With PW91, we obtain for an atomically thin sheet of Sb₂S₃ (biaxial strain ε_∥ = +2%) an IP of 6.17 eV.
Calculations on a sheet of BN (+1% biaxial strain in its plane) with DFT-r2SCAN yield an IP of 6.07 eV.
With DFT-PBE, we obtain for an atomically thin sheet of GeBi₂S₂Te₂ (uniaxial strain of +3.2% in the sheet plane, transverse to the shortest primitive vector, no Poisson relaxation) (remark: doubtful) an IP of 5.63 eV.
Calculations on an atomically thin sheet of InSbTe₃ with DFT-PBE (remark: doubtful) yield an IP of 4.83 eV.
Calculations on a sheet of Sc2Se2Te (+0.75% biaxial strain in its plane) with BLYP (remark: doubtful) yield an IP of 5.34 eV.
Calculations on an atomically thin sheet of MnCl₂ (constrained to the CoCl₂ lattice) with DFT-PBEsol yield an IP of 5.85 eV.
Calculations on a sheet of CdF2 (+2% biaxial strain in its plane) with DFT (LDA) yield an IP of 8.74 eV.
Calculations on an atomically thin sheet of Sb₂SSeTe (biaxial strain ε_∥ = +4.5%) with PBE+D3(BJ) (remark: doubtful) yield an IP of 5.15 eV.
Calculations on an atomically thin sheet of InSe (+4% uniaxial strain along the shortest lattice vector) with DFT-PBEsol yield an IP of 5.35 eV.
Calculations on an atomically thin sheet of GaIn₂Se₃ (uniaxial strain of +1% parallel to the shortest primitive vector, no Poisson relaxation) with DFT-PBEsol yield an IP of 5.83 eV.
Calculations on an atomically thin sheet of ordered In₀.₅Ga₀.₅S (constrained to the InGaSe₂ lattice) with DFT-HSE06 yield an IP of 6.65 eV.
Calculations on a sheet of AsSb3Se3Te3 with DFT (LDA) (remark: doubtful) yield an IP of 5.34 eV.
With HSE06@PBE, we obtain for an atomically thin sheet of ZrHfP₂F₂ (remark: doubtful) an IP of 6.18 eV.
With DFT-PBEsol, we obtain for an atomically thin sheet of WSSe (uniaxial strain ε_yy = +1%, y in-plane and ⊥ shortest lattice vector) an IP of 5.39 eV.
With DFT-PBE, we obtain for an atomically thin sheet of Sb₂SeTe₂ an IP of 5.02 eV.
With MS2, we obtain for a sheet of HfS2 an IP of 6.63 eV.